* zinc-blende AlP in F-43m, (110) surface, 7.7 Å film: HSE06 computed electronic band gap 2.09 eV; vs experiment: bulk AlP (zincblende, F-43m): band gap = 2.45 eV (298 K, indirect)